Computed values

HSE06 on r²SCAN geometries gives an O atom (bonded to 1 Ga and 3 Zn at 1.92 to 2.05 Å) in a-In–Ga–Zn–O with cation ratio In:Ga:Zn = 1:3:6 (quenched structure 1, no defects) (remark: such values missed their lab check; a learned potential made the glass; the sign means little, as η is near 1) a ¹⁷O quadrupole coupling constant (C_Q) of -1.70 MHz.
r²SCAN with semicore states gives an O atom (bonded to 1 In and 3 Zn at 1.94 to 2.28 Å) in a-In–Ga–Zn–O with cation ratio In:Ga:Zn = 1:1:2 (quenched structure 6, no defects) (remark: such values missed their lab check; a learned potential made the glass) a ¹⁷O quadrupole coupling constant (C_Q) of -2.80 MHz.
DFT-r2SCAN gives an O atom (bonded to 1 In and 3 Zn at 1.93 to 2.24 Å) in amorphous ternary oxide containing indium and zinc in a mole ratio of 1 to 1 (quenched structure 2, no defects) (remark: such values missed their lab check; a learned potential made the glass) a ¹⁷O quadrupole coupling constant (C_Q) of 1.54 MHz and an electric field gradient asymmetry parameter of 0.52.
DFT-r2SCAN predicts that an O atom (bonded to 1 In, 1 Ga and 1 Zn at 1.83 to 2.08 Å) (the higher in coupling of 2 such) in a-In–Ga–Zn–O with cation ratio In:Ga:Zn = 2:1:1 (quenched structure 5, no defects) (remark: such values missed their lab check; a learned potential made the glass) has a ¹⁷O quadrupole coupling constant (C_Q) of 5.35 MHz and an electric field gradient asymmetry parameter of 0.54.
DFT-r2SCAN predicts that an O atom (bonded to 1 In and 3 Zn; 2.77 Å from the defect) at interstitial H (charge -1; as a hydroxyl; nearest metals Zn at 2.5 Å, Zn at 2.6 Å, In at 2.7 Å, In at 2.8 Å and Zn at 2.9 Å) in a-In–Ga–Zn–O with cation ratio In:Ga:Zn = 1:1:4 (remark: such values missed their lab check; a learned potential made the glass; it may ionize in a larger cell; metals trap two of the electrons, and in HSE06 such forms are almost never as stable as charge +1) has a ¹⁷O quadrupole coupling constant (C_Q) of 3.32 MHz and an electric field gradient asymmetry parameter of 0.58.
DFT-r2SCAN gives an O atom (bonded to 2 In and 1 Ga; 3.28 Å from the defect) at an O vacancy (charge 0; the missing O was bonded to 3 In; nearest metals In at 1.8 Å, In at 1.8 Å, In at 3.0 Å, In at 3.2 Å and In at 3.5 Å) in amorphous In-Ga-Zn oxide (In:Ga:Zn = 10:1:1) (remark: such values missed their lab check; a learned potential made the glass) a ¹⁷O quadrupole coupling constant (C_Q) of 4.82 MHz and an electric field gradient asymmetry parameter of 0.60.
HSE06 on r²SCAN geometries predicts that an O atom (bonded to 1 In, 1 Ga and 1 Zn at 1.88 to 2.09 Å) in amorphous InGaZnO4 of low density (4.75 g/cm³) (defect-free, quenched sample 1) (remark: such values missed their lab check; a learned potential made the glass) has a ¹⁷O quadrupole coupling constant (C_Q) of 4.69 MHz.
HSE06 on r²SCAN geometries gives an O atom (bonded to 3 Ga; 3.54 Å from the defect) at an O vacancy (charge +2; the missing O was bonded to 1 In, 1 Ga and 1 Zn; nearest metals In at 2.8 Å, Zn at 2.9 Å, Ga at 3.1 Å, In at 3.3 Å and Ga at 3.5 Å) in a-In–Ga–Zn–O with cation ratio In:Ga:Zn = 2:3:1 (remark: such values missed their lab check; a learned potential made the glass; includes a lasting rearrangement of the glass) a ¹⁷O quadrupole coupling constant (C_Q) of 5.84 MHz.